We ran r2SCAN meta-GGA on BaSi2-type strontium digermanide and found that its heat of formation is -0.56 eV/atom.

When NaZr₄S₈ in R3̄m, #166 is calculated with r2SCAN meta-GGA, the heat of formation is -1.81 eV/atom.

We ran HSE06 hybrid DFT on La₃YO₆ in R3̄, #148 and found that its heat of formation is -3.58 eV/atom.

We ran r2SCAN meta-GGA on BaTa2O6 in Imma and found that its heat of formation is -3.16 eV/atom.